Within G0W0 with the Bethe-Salpeter equation (from r2SCAN), cubic pyrochlore Y2Ge2O7 is found to have an energy of the lowest direct exciton by G0W0 and the Bethe-Salpeter equation of 5.74 eV and a calculated binding energy of the exciton that the optical gap counts of 0.26 eV.
SrCaLaBiO6 [#7] was studied in G0W0 with the Bethe-Salpeter equation (from r2SCAN), where its energy of the lowest direct exciton by G0W0 and the Bethe-Salpeter equation equals 3.88 eV and its calculated binding energy of the exciton that the optical gap counts equals 0.96 eV.
ZrO2 [#29] was studied in G0W0 with the Bethe-Salpeter equation (from r2SCAN), where its energy of the lowest direct exciton by G0W0 and the Bethe-Salpeter equation equals 5.38 eV and its calculated binding energy of the exciton that the optical gap counts equals 0.59 eV.
PbSb2O6-type SrSb2O6 [P-31m] was studied in G0W0 with the Bethe-Salpeter equation (from r2SCAN), where its energy of the lowest direct exciton by G0W0 and the Bethe-Salpeter equation equals 5.46 eV and its calculated binding energy of the exciton that the optical gap counts equals 0.58 eV.
Within G0W0 with the Bethe-Salpeter equation (from r2SCAN), Ba4PtTi3O12 [#166] is found to have an energy of the lowest direct exciton by G0W0 and the Bethe-Salpeter equation of 2.93 eV and a calculated binding energy of the exciton that the optical gap counts of 0.59 eV.
Within G0W0 with the Bethe-Salpeter equation (from r2SCAN), CaHg(CO3)2 [R-3] is found to have an energy of the lowest direct exciton by G0W0 and the Bethe-Salpeter equation of 4.18 eV and a calculated binding energy of the exciton that the optical gap counts of 1.26 eV.
Within G0W0 with the Bethe-Salpeter equation (from r2SCAN), Y3AlO6 [#36] is found to have an energy of the lowest direct exciton by G0W0 and the Bethe-Salpeter equation of 6.26 eV and a calculated binding energy of the exciton that the optical gap counts of 0.65 eV.
Ca2Hf3O8 [C2/m] was studied in G0W0 with the Bethe-Salpeter equation (from r2SCAN), where its energy of the lowest direct exciton by G0W0 and the Bethe-Salpeter equation equals 5.92 eV and its calculated binding energy of the exciton that the optical gap counts equals 0.87 eV.
Within G0W0 with the Bethe-Salpeter equation (from r2SCAN), K2NiF4-type Ba2SnO4 is found to have an energy of the lowest direct exciton by G0W0 and the Bethe-Salpeter equation of 4.91 eV and a calculated binding energy of the exciton that the optical gap counts of 0.38 eV.
Mg8Cd3SnS12 [P1] was studied in G0W0 with the Bethe-Salpeter equation (from r2SCAN), where its energy of the lowest direct exciton by G0W0 and the Bethe-Salpeter equation equals 2.59 eV and its calculated binding energy of the exciton that the optical gap counts equals 0.60 eV.
Within G0W0 with the Bethe-Salpeter equation (from r2SCAN), Mg2NF [#141] is found to have an energy of the lowest direct exciton by G0W0 and the Bethe-Salpeter equation of 4.43 eV and a calculated binding energy of the exciton that the optical gap counts of 0.36 eV.
Nd2NCl2F [#72] was studied in G0W0 with the Bethe-Salpeter equation (from r2SCAN) (remark: 4f levels left out), where its energy of the lowest direct exciton by G0W0 and the Bethe-Salpeter equation equals 3.95 eV and its calculated binding energy of the exciton that the optical gap counts equals 0.47 eV.